With r2SCAN, we obtain for Ru substituting for Co at the coincidence interface of B20 CoSi(001) with Ti-terminated TiN(111) (substituting for Co 3.0 Å from the interface plane, one solute atom per 1.15 nm², matched at 6:15 surface cells, rotated by 0°, TiN strained by 1.5% and -2.4%) (remark: not checked against measurements; an idealized interface, with no sites tried inside the TiN; r2SCAN probably overstates its magnetism; the host has moments that may be an artifact; the interface was relaxed in a higher electronic state) a segregation energy from a substitutional site in bulk CoSi (negative if bound) of -0.47 eV.